Formula; System; Theory; Remark; Result
a-InGaZnO4 obtained at a quenching rate of 270 K ps⁻¹; "O atom (bonded to 1 In, 2 Ga and 1 Zn; 2.51 Å from the defect) at an O vacancy holding two H (charge +2; as one H on metal and a hydroxyl; the missing O was bonded to 1 In, 1 Ga and 2 Zn; nearest metals Ga at 1.8 Å, Zn at 2.1 Å, In at 2.3 Å, Zn at 2.5 Å and Zn at 3.3 Å)"; r2SCAN meta-GGA; "such values missed their lab check; a learned potential made the glass"; "C_Q (e²qQ/h) of ¹⁷O 1.96 MHz; EFG tensor asymmetry 0.12"
amorphous Ga2O3; "O atom (bonded to 4 Ga; 3.50 Å from the defect) at an O vacancy (charge +2; the missing O was bonded to 3 Ga; nearest metals Ga at 2.2 Å, Ga at 2.3 Å, Ga at 2.7 Å, Ga at 3.3 Å and Ga at 3.8 Å)"; r2SCAN meta-GGA; "such values missed their lab check; a learned potential made the glass"; "C_Q (e²qQ/h) of ¹⁷O 2.86 MHz; EFG tensor asymmetry 0.62"
a-In-Zn-O (cation ratio In:Zn = 1:1); "O atom (bonded to 2 In and 3 Zn; 3.04 Å from the defect) at an O vacancy holding two H (charge 0; as two H on metals; the missing O was bonded to 2 In and 1 Zn; nearest metals Zn at 1.9 Å, In at 2.0 Å, In at 2.1 Å, In at 3.1 Å and In at 3.4 Å)"; LAK on r2SCAN geometries; "such values missed their lab check; a learned potential made the glass; includes a lasting rearrangement of the glass"; C_Q (e²qQ/h) of ¹⁷O 1.27 MHz
a-In-Ga-O (cation ratio In:Ga = 1:1); "O atom (bonded to 2 In and 2 Ga; 3.34 Å from the defect) at an O vacancy (charge 0; the missing O was bonded to 3 In and 1 Ga; nearest metals Ga at 1.8 Å, In at 1.8 Å, In at 2.2 Å, In at 2.5 Å and Ga at 3.3 Å)"; HSE06 on r2SCAN geometries; "such values missed their lab check; a learned potential made the glass"; C_Q (e²qQ/h) of ¹⁷O 2.91 MHz
a-In-Zn-O (cation ratio In:Zn = 1:3); "O atom (bonded to 1 In and 3 Zn; 3.50 Å from the defect) at an O vacancy (charge 0; the missing O was bonded to 2 In and 2 Zn; nearest metals Zn at 1.6 Å, In at 2.0 Å, Zn at 2.2 Å, In at 2.6 Å and Zn at 2.7 Å)"; LAK on r2SCAN geometries; "such values missed their lab check; a learned potential made the glass; it may ionize in a larger cell"; C_Q (e²qQ/h) of ¹⁷O -2.51 MHz
amorphous In-Ga-Zn-O (In:Ga:Zn = 5:1:3); "O atom (bonded to 2 In and 2 Zn; 3.14 Å from the defect) at an O vacancy (charge +2; the missing O was bonded to 3 In and 1 Zn; nearest metals In at 2.3 Å, In at 2.7 Å, Zn at 2.7 Å, In at 2.8 Å and In at 3.4 Å)"; r2SCAN meta-GGA; "such values missed their lab check; a learned potential made the glass; includes a lasting rearrangement of the glass"; "C_Q (e²qQ/h) of ¹⁷O 3.09 MHz; EFG tensor asymmetry 0.43"
amorphous In-Ga-Zn-O (In:Ga:Zn = 1:3:6); "O atom (bonded to 1 Ga and 3 Zn; to 1 Ga and 2 Zn without the defect; 2.63 Å from the defect) at interstitial H (charge -1; as H on metal; nearest metals Zn at 1.6 Å, Zn at 1.7 Å, Ga at 2.3 Å, Zn at 2.8 Å and In at 3.1 Å)"; LAK on r2SCAN geometries; "such values missed their lab check; a learned potential made the glass; usually not the lowest form at this charge"; C_Q (e²qQ/h) of ¹⁷O 4.04 MHz
amorphous In-Ga-Zn-O (In:Ga:Zn = 1:1:2); "O atom (bonded to 2 In, 1 Ga and 1 Zn; 3.20 Å from the defect) at an O vacancy holding one H (charge -1; as H on metal; the missing O was bonded to 2 In and 2 Zn; nearest metals In at 1.7 Å, Zn at 1.9 Å, Zn at 2.0 Å, Zn at 2.6 Å and Zn at 3.3 Å)"; HSE06 on r2SCAN geometries; "such values missed their lab check; a learned potential made the glass; it may ionize in a larger cell; metals trap two of the electrons, and in HSE06 such forms are almost never as stable as charge +1; includes a lasting rearrangement of the glass"; C_Q (e²qQ/h) of ¹⁷O 2.35 MHz
a-In-Ga-O (cation ratio In:Ga = 1:2); "O atom (bonded to 1 In and 2 Ga; 2.80 Å from the defect) at an O vacancy holding one H (charge +1; as H on metal; the missing O was bonded to 2 In and 2 Ga; nearest metals Ga at 1.8 Å, Ga at 2.2 Å, In at 2.3 Å, In at 2.7 Å and Ga at 3.5 Å)"; r2SCAN meta-GGA; "such values missed their lab check; a learned potential made the glass; includes a lasting rearrangement of the glass"; "C_Q (e²qQ/h) of ¹⁷O 5.13 MHz; EFG tensor asymmetry 0.53"
amorphous In-Ga-Zn oxide (In:Ga:Zn = 2:1:1); "O atom (bonded to 2 Ga and 1 Zn; 3.78 Å from the defect) at interstitial H (charge -1; as a hydroxyl; nearest metals Zn at 2.4 Å, Zn at 2.5 Å, In at 2.6 Å, In at 2.8 Å and In at 3.0 Å)"; HSE06 on r2SCAN geometries; "such values missed their lab check; a learned potential made the glass; metals trap two of the electrons, and in HSE06 such forms are almost never as stable as charge +1"; C_Q (e²qQ/h) of ¹⁷O 4.07 MHz
amorphous In-Ga-Zn-O (In:Ga:Zn = 1:4:1); "O atom (bonded to 1 In, 1 Ga and 1 Zn; 3.40 Å from the defect) at interstitial H (charge -1; as a hydroxyl; nearest metals Ga at 2.6 Å, In at 2.7 Å, In at 2.8 Å, In at 2.9 Å and Zn at 2.9 Å)"; LAK on r2SCAN geometries; "such values missed their lab check; a learned potential made the glass; metals trap two of the electrons, and in HSE06 such forms are almost never as stable as charge +1; includes a lasting rearrangement of the glass"; C_Q (e²qQ/h) of ¹⁷O 2.32 MHz
a-In-Ga-O (cation ratio In:Ga = 2:1); "O atom (bonded to 2 In and 1 Ga; 3.06 Å from the defect) at an O vacancy (charge +2; the missing O was bonded to 2 In and 2 Ga; nearest metals Ga at 2.2 Å, In at 2.6 Å, In at 2.7 Å, Ga at 2.7 Å and Ga at 3.4 Å)"; HSE06 on r2SCAN geometries; "such values missed their lab check; a learned potential made the glass"; C_Q (e²qQ/h) of ¹⁷O 4.71 MHz